First-principles data

Task: estimate the r²SCAN shifted to the HSE06 gap result for K2LiMnH6 (space group P-3m1, trigonal).
Answer: no(589 nm) 1.67 and refractive index at 589 nm for light polarized along c 1.71

Q: What does r²SCAN+rVV10 shifted to the HSE06 gap give for Sr4BiSbBr2 (space group P2/m, monoclinic)?
A: The n (E ∥ b, λ = 589 nm) is 2.99, the refractive index at 589 nm for light polarized along c is 3.00 and the refractive index along a* (λ = 589 nm) is 3.14.

Q: What does r²SCAN+U+rVV10 shifted to the HSE06 gap give for Rb3Fe2I8 (space group P1, triclinic)?
A: The index of refraction at 55° to the b-axis for a wavelength of 589 nm is 2.09, the real part of the refractive index at 589 nm with the electric field 27° off the a axis is 2.16 and the refractive index (589 nm, 44° from c) is 2.21.

Q: What does r²SCAN+rVV10 shifted to the HSE06 gap give for C16H24CaN6O10S4 (space group P-1, triclinic)?
A: The real part of the refractive index at 589 nm with the electric field 15° off the a axis is 1.59, the refractive index (589 nm, 9° from c) is 1.84 and the index of refraction at 33° to the b-axis for a wavelength of 589 nm is 2.24.

Task: estimate the r²SCAN shifted to the HSE06 gap result for RbS2IO8 (space group C2/m, monoclinic).
Answer: refractive index at 589 nm nearly normal to the bc plane 1.52, n (E ∥ b, λ = 589 nm) 1.84 and refractive index (589 nm, 6° from c) 1.88

Task: estimate the r²SCAN shifted to the HSE06 gap result for BaHfS3 (space group Pnma).
Answer: na(589 nm) 3.14, n (E ∥ b, λ = 589 nm) 3.17 and refractive index at 589 nm for light polarized along c 3.14

Q: What does r²SCAN+U shifted to the HSE06 gap give for Fr4CdNi3F12 (space group R-3m, rhombohedral)?
A: The no(589 nm) is 1.63 and the refractive index at 589 nm for light polarized along c is 1.64.

Q: What does r²SCAN shifted to the HSE06 gap give for KSi2N3 (space group Cmc21)?
A: The na(589 nm) is 2.09, the n (E ∥ b, λ = 589 nm) is 1.99 and the refractive index at 589 nm for light polarized along c is 2.00.

Task: estimate the r²SCAN shifted to the HSE06 gap result for Cs3(HSeO4)(SeO4) (space group P21/m).
Answer: refractive index along a* (λ = 589 nm) 1.61, n (E ∥ b, λ = 589 nm) 1.64 and refractive index at 589 nm for light polarized along c 1.66

Task: estimate the r²SCAN+rVV10 shifted to the HSE06 gap result for BaMg2BiSb (space group P3m1, trigonal).
Answer: no(589 nm) 4.13 and refractive index at 589 nm for light polarized along c 4.52

Task: estimate the r²SCAN shifted to the HSE06 gap result for BaBi6O4(PO4)4 (space group P-1, triclinic).
Answer: index of refraction at 32° to the b-axis for a wavelength of 589 nm 2.02, principal refractive index at 589 nm (axis nearly normal to the ab plane) 2.07 and real part of the refractive index at 589 nm with the electric field 53° off the a axis 2.07

Q: What does r²SCAN shifted to the HSE06 gap give for Ba3O2(PO4) (space group Cm, monoclinic)?
A: The na(589 nm) is 1.73, the n (E ∥ b, λ = 589 nm) is 1.76 and the n(589 nm, E ⊥ ab) is 2.70.

Task: estimate the r²SCAN+U shifted to the HSE06 gap result for CaNiP4O12 (space group C2/c, monoclinic).
Answer: real part of the refractive index at 589 nm with the electric field 45° off the a axis 1.60, n (E ∥ b, λ = 589 nm) 1.61 and refractive index (589 nm, 17° from c) 1.62

Q: What does r²SCAN+rVV10 shifted to the HSE06 gap give for PdIBr (space group P21/c, monoclinic)?
A: The n (E ∥ b, λ = 589 nm) is 4.28, the refractive index (589 nm, 46° from c) is 4.12 and the real part of the refractive index at 589 nm with the electric field 32° off the a axis is 3.51.

Task: estimate the r²SCAN+rVV10 shifted to the HSE06 gap result for Tl2GeSe2S (space group C2/m, monoclinic).
Answer: n (E ∥ b, λ = 589 nm) 3.10, refractive index (589 nm, 21° from c) 3.40 and real part of the refractive index at 589 nm with the electric field 53° off the a axis 3.75

Task: estimate the r²SCAN shifted to the HSE06 gap + spin-orbit coupling result for PbLu2Te4 (space group P2/m, monoclinic).
Answer: real part of the refractive index at 589 nm with the electric field 34° off the a axis 3.72, n (E ∥ b, λ = 589 nm) 3.77 and refractive index (589 nm, 16° from c) 3.93

Q: What does r²SCAN+rVV10 shifted to the HSE06 gap give for Cd5GeCl12 (space group C2/m, monoclinic)?
A: The n(589 nm, E ⊥ ab) is 1.93, the n (E ∥ b, λ = 589 nm) is 1.98 and the na(589 nm) is 1.98.

Q: What does r²SCAN+U shifted to the HSE06 gap give for Rb2MnU3O12 (space group R-3m, rhombohedral)?
A: The no(589 nm) is 2.19 and the refractive index at 589 nm for light polarized along c is 2.27.

Q: What does r²SCAN+rVV10 shifted to the HSE06 gap give for GaI (space group I4/mmm, tetragonal)?
A: The no(589 nm) is 3.21 and the refractive index at 589 nm for light polarized along c is 3.57.

Task: estimate the r²SCAN shifted to the HSE06 gap result for LaZn3P3 (space group P63/mmc).
Answer: no(589 nm) 3.99 and refractive index at 589 nm for light polarized along c 4.68

Task: estimate the r²SCAN shifted to the HSE06 gap + spin-orbit coupling result for SnTe2 (space group I-42d).
Answer: no(589 nm) 3.73 and refractive index at 589 nm for light polarized along c 3.10

Task: estimate the r²SCAN shifted to the HSE06 gap result for La2AgP2O (space group C2/m, monoclinic).
Answer: refractive index (589 nm, 23° from c) 3.71, real part of the refractive index at 589 nm with the electric field 18° off the a axis 3.93 and n (E ∥ b, λ = 589 nm) 3.93

Q: What does r²SCAN+rVV10 shifted to the HSE06 gap give for K2PuI4Br2 (space group C2/m)?
A: The refractive index (589 nm, 51° from c) is 1.99, the real part of the refractive index at 589 nm with the electric field 13° off the a axis is 2.20 and the n (E ∥ b, λ = 589 nm) is 2.50.

Q: What does r²SCAN shifted to the HSE06 gap give for HoSbO4 (space group P21/c, monoclinic)?
A: The real part of the refractive index at 589 nm with the electric field 30° off the a axis is 1.95, the refractive index (589 nm, 38° from c) is 1.98 and the n (E ∥ b, λ = 589 nm) is 1.99.